When Ir2NbB2 (R3m) is calculated with r2SCAN, with independent particles, the k_film(193 nm) is 2.45, the refractive index n of the film at 193 nm is 1.75 and the thickness for OD 3 at 193 nm is 43 nm.

When AlIn8 (I4/mmm) is calculated with r2SCAN, with independent particles, the k_film(193 nm) is 1.85 and the refractive index n of the film at 193 nm is 0.10.

We ran r2SCAN, with independent particles on ordered Ta0.5Nb0.5N (P-6m2) and found that its k_film(193 nm) is 1.97, its refractive index n of the film at 193 nm is 2.89 and its thickness for OD 3 at 193 nm is 51 nm.

We ran r2SCAN with the gap of HSE06, with independent particles on AgNaGeS3 (Cc) and found that its k_film(193 nm) is 1.12 and its refractive index n of the film at 193 nm is 2.27.